DFT results

trigonal Mg2ZnO3 [P-3m1, #164], neutral vacant O site (next to 6 Mg), 24-atom supercell under +1.2% (0001) biaxial strain ({111} of the parent cubic lattice), pure-element chemical potentials
functional: PBE+D3
remark: doubtful: it includes the strain energy of another functional's geometry
formation energy: 7.05 eV

monoclinic WMo3S5Se3 [Pm, #6], neutral vacant Mo site (next to 4 S and 2 Se), 24-atom supercell, referenced to the pure elements
functional: r2SCAN+rVV10
remark: doubtful: it includes the strain energy of another functional's geometry
formation energy: 5.99 eV

rhombohedral Ga2CS [R3m, #160], neutral vacant Ga site (4-fold site), 28-atom supercell, referenced to the pure elements
functional: PBE+D3(BJ)
remark: doubtful: it includes the strain energy of another functional's geometry
formation energy: 2.78 eV

HfTi5C3N3 [Pm], neutral N-on-C antisite (site 2 of 3), 24-atom cell, from the pure elements
functional: PBE
formation energy: -1.78 eV

hexagonal LiNbO2 [P6_3/mmc, #194], neutral vacant Nb site, 32-atom supercell, referenced to the pure elements
functional: PBEsol
formation energy: 3.92 eV

hexagonal TaSiC2 [P6_3mc, #186], neutral Si-on-C antisite defect (3-fold site), 32-atom supercell, referenced to the pure elements
functional: PET-OMat-S (machine-learned potential)
formation energy: 1.46 eV

monoclinic NaOH [P21/m], neutral H interstitial, 24-atom cell, from the pure elements
functional: r2SCAN
remark: doubtful: it includes the strain energy of another functional's geometry
formation energy: 2.28 eV

trigonal S [P3_121, #152], neutral interstitial F atom, 24-atom supercell, referenced to the pure elements
functional: PBE+D3(BJ)
remark: doubtful: it includes the strain energy of another functional's geometry
formation energy: -0.90 eV

trigonal ordered InSe0.75S0.25 [P3m1, #156], neutral S-on-Se antisite defect (site 2 of 3), 32-atom supercell, referenced to the pure elements
functional: PET-OMat-S (machine-learned potential)
remark: doubtful: it includes the strain energy of another functional's geometry
formation energy: -0.09 eV

trigonal ordered Ge0.25Si0.75 [P3m1, #156], neutral Ge self-interstitial, germanium-rich, 36 atoms/cell
functional: PBE
formation energy: 3.44 eV

cubic KPb2 [Fd-3m, #227], neutral Pb self-interstitial, potassium-rich, 24 atoms/cell
functional: PET-OMat-S (machine-learned potential)
formation energy: 1.21 eV

Sc2BiFeO6 [R3], neutral Fe vacancy, 40-atom cell, from the pure elements
functional: SCAN
remark: doubtful: it includes the strain energy of another functional's geometry
formation energy: 5.78 eV